At the r²SCAN level, the (101) surface of Cu2P (P4/nmm) (12.2 Å film) shows a mean NN distance of 2.282 angstrom, a distance between the top and bottom atomic planes of the slab of 10.65 angstrom and a shortest interatomic distance d_min of 2.227 angstrom. According to r²SCAN, the (110) surface of Nb8Ir (I4/mmm) (6.8 Å film) has a mean NN distance of 2.765 angstrom, a distance between the top and bottom atomic planes of the slab of 4.468 angstrom and a shortest interatomic distance d_min of 2.758 angstrom. According to HSE, the (0 1 0) surface of BaAgBiSe3 (P21/m) (6.4 Å thick film) has a mean NN distance of 2.734 angstrom, a distance between the top and bottom atomic planes of the slab of 5.184 angstrom and a shortest interatomic distance d_min of 2.579 angstrom. At the r²SCAN level, the (110) surface of Mg2Sc2Cu (I4/mmm) (4.6 Å film) shows a mean NN distance of 2.731 angstrom, a distance between the top and bottom atomic planes of the slab of 2.219 angstrom and a shortest interatomic distance d_min of 2.578 angstrom.